Computed values

According to DFT (r2SCAN), the (11-20) surface of rhombohedral Cu<sub>3</sub>O<sub>2</sub> (R-3m) (terminated by a half-occupied layer of Cu, with CuO<sub>2</sub> beneath) has a workfunction of 5.57 eV.
At the DFT (r2SCAN) level, the (001) surface of double perovskite Sr<sub>2</sub>CaWO<sub>6</sub> (P2<sub>1</sub>/c) (terminated by 2 O, with CaW beneath, from the bulk band edges) shows an ionisation energy of 6.12 eV.
According to r2SCAN+rVV10, the (010) surface of orthorhombic SrAg<sub>2</sub>SiSe<sub>4</sub> (I222) (terminated by 2 Se, with SrAg<sub>2</sub>Si beneath) has an average surface stress (f<sub>xx</sub> + f<sub>yy</sub>)/2 (positive in tension) of 1.1 N/m.
According to hybrid DFT (HSE06), the (310) surface of tetragonal CaC<sub>2</sub> (I4/mmm) (CaC<sub>2</sub>-terminated, with CaC<sub>2</sub> beneath, from the bulk band edges) has an E<sub>vac</sub> − E<sub>CBM</sub> of 3.40 eV.
At the r2SCAN with HSE06 band edges level, V<sub>Pt</sub> in monoclinic CdPtGeO<sub>5</sub> (C2/c) (in equilibrium with the phases into which the crystal would decompose) (remark: further charges may be stable) shows a ΔH<sub>f</sub> (E<sub>F</sub> = E<sub>VBM</sub> + E<sub>g</sub>/2) of 2.64 eV.
At the hybrid DFT (HSE06) level, Te<sub>Sb</sub> in rhombohedral BaSb<sub>2</sub>B<sub>2</sub>O<sub>7</sub> (R32) shows a trap level E<sub>t</sub> − E<sub>v</sub> (+1/0) of 2.96 eV, a trap depth E<sub>c</sub> − E<sub>t</sub> (+1/0) of 0.63 eV, a trap level E<sub>t</sub> − E<sub>v</sub> (0/-1) of 3.04 eV and a trap depth E<sub>c</sub> − E<sub>t</sub> (0/-1) of 0.54 eV.
At the r2SCAN+U level, a disordered solid solution of Ni<sub>0.25</sub>Fe<sub>0.75</sub>MoO<sub>4</sub> (P2/c) shows an average magnitude of the local Fe spin moment (atomic spheres) of 3.40 Bohr magnetons and an average magnitude of the local Ni spin moment (atomic spheres) of 1.70 Bohr magnetons.
According to hybrid DFT (HSE06), the (011) surface of orthorhombic Ba<sub>3</sub>GaS<sub>4</sub>Br (Pnma) (Br-terminated, with Ba beneath, from the bulk band edges) has an ionisation energy of 4.96 eV.
According to hybrid DFT (HSE06), V<sub>Mo</sub> in orthorhombic MgMoTeO<sub>6</sub> (P2<sub>1</sub>2<sub>1</sub>2) has a trap level E<sub>t</sub> − E<sub>v</sub> (+2/+1) of 1.10 eV, a trap depth E<sub>c</sub> − E<sub>t</sub> (+2/+1) of 3.09 eV, a trap level E<sub>t</sub> − E<sub>v</sub> (+1/0) of 1.12 eV, a trap depth E<sub>c</sub> − E<sub>t</sub> (+1/0) of 3.07 eV, a trap level E<sub>t</sub> − E<sub>v</sub> (0/-2) of 1.79 eV and a trap depth E<sub>c</sub> − E<sub>t</sub> (0/-2) of 2.40 eV.
According to r2SCAN with HSE06 band edges, the point defect v_Tb in fergusonite terbium tantalate (remark: 4f levels left out) has a trap level E<sub>t</sub> − E<sub>v</sub> (-2/-3) of 1.38 eV and a trap depth E<sub>c</sub> − E<sub>t</sub> (-2/-3) of 4.32 eV.
At the hybrid DFT (HSE06) level, the (10-10) surface of CdZnTe2 (P3m1) (ending in ZnTe over CdTe, from the bulk band edges) shows an ionisation energy of 5.66 eV.
At the r2SCAN+rVV10 with HSE06 band edges level, interstitial O in ZrOTe (P4/nmm) (in the growth that favours it most) (remark: further charges may be stable) shows a ΔH<sub>f</sub> (E<sub>F</sub> = E<sub>VBM</sub> + E<sub>g</sub>/2) of 1.91 eV.
At the DFT (r2SCAN) level, the (010) surface of monoclinic Ta<sub>2</sub>O<sub>5</sub> (C2/m) (Ta<sub>2</sub>O<sub>5</sub>-terminated, with Ta<sub>2</sub>O<sub>5</sub> beneath) shows a calculated surface band gap of 2.42 eV.
At the DFT (r2SCAN) level, the (101) surface of tetragonal Zr<sub>6</sub>Pb<sub>2</sub>O (P4/mnc) (Zr-terminated, with ZrPb beneath) shows a workfunction of 4.02 eV.
According to DFT (r2SCAN), a neutral Mg vacancy in MgScZr2N4 (Imma) (Mg-rich) has an E<sub>f</sub> (unrelaxed) of 3.37 eV and a ΔM<sub>net</sub> of 0.0 Bohr magnetons.
At the DFT (r2SCAN) level, the (01-120) surface of rhombohedral CdAl<sub>4</sub>P<sub>4</sub>Se (R3m) (CdAl<sub>4</sub>P<sub>4</sub>Se-terminated, with CdAl<sub>4</sub>P<sub>4</sub>Se beneath) shows an avg. surface energy γ<sub>s</sub> of 0.86 J/m² and a mean tensile surface stress averaged over in-plane directions of 0.4 N/m.
According to r2SCAN on a learned potential's paths, Sr migration by the vacancy mechanism in SrHfO3 (Pnma) (charge: 2, path: the easiest that leads in all three directions) has an E<sub>m</sub> (3D) of 3.56 eV.
At the DFT (r2SCAN) level, the (001) surface of monoclinic Rb<sub>2</sub>Ag(SCN)<sub>3</sub> (P2<sub>1</sub>/c) (S-terminated, with Ag beneath) shows a Δz of surface S (positive away from the slab center) of -0.01 angstrom.
According to DFT (r2SCAN), the (001) surface of tetragonal BaRhGe<sub>3</sub> (I4mm) (Ba-terminated, with Ge beneath and, on the other side, Rh-terminated, with 2 Ge beneath) has an avg. surface energy γ<sub>s</sub> of 1.04 J/m² and a mean tensile surface stress averaged over in-plane directions of 0.9 N/m.
At the r2SCAN+rVV10 with HSE06 band edges level, Zn<sub>Te</sub> in tetragonal ordered Mg<sub>0.5</sub>Zn<sub>0.5</sub>Te (P-4m2) shows a trap level E<sub>t</sub> − E<sub>v</sub> (-1/-2) of 2.38 eV and a trap depth E<sub>c</sub> − E<sub>t</sub> (-1/-2) of 0.17 eV.
At the RPA+ on r2SCAN's orbitals level, cesium vacancy migration in CsCl-type CsI (singly negative) (remark: not checked against measurements) shows a migration energy for a single jump over the shortest distance (4.62 Å) of 0.39 eV.
According to r2SCAN+rVV10, Ca6AuN (C2/m) has an enthalpy of formation of -0.51 eV per atom.
According to PBE0, a S<sub>N</sub>-S<sub>N</sub> pair in wurtzite AlN has a binding energy E<sub>b</sub> (S<sub>N</sub><sup>•</sup> + S<sub>N</sub><sup>•</sup> ⇌ (S<sub>N</sub>-S<sub>N</sub>)<sup>••</sup>, energy released on pairing) of -0.59 eV, a binding energy E<sub>b</sub> (S<sub>N</sub><sup>×</sup> + S<sub>N</sub><sup>•</sup> ⇌ (S<sub>N</sub>-S<sub>N</sub>)<sup>•</sup>, energy released on pairing) of -0.07 eV and a binding energy E<sub>b</sub> (S<sub>N</sub><sup>×</sup> + S<sub>N</sub><sup>×</sup> ⇌ (S<sub>N</sub>-S<sub>N</sub>)<sup>×</sup>, energy released on pairing) of 0.14 eV.
At the DD-RSH-CAM level, Mn<sub>Mg</sub> in monoclinic CaMg(AsO<sub>4</sub>)F (C2/c) shows a trap level E<sub>t</sub> − E<sub>v</sub> (+3/+2) of 1.15 eV, a trap depth E<sub>c</sub> − E<sub>t</sub> (+3/+2) of 7.68 eV, a trap level E<sub>t</sub> − E<sub>v</sub> (+2/+1) of 1.50 eV, a trap depth E<sub>c</sub> − E<sub>t</sub> (+2/+1) of 7.33 eV, a trap level E<sub>t</sub> − E<sub>v</sub> (+1/0) of 3.62 eV and a trap depth E<sub>c</sub> − E<sub>t</sub> (+1/0) of 5.22 eV.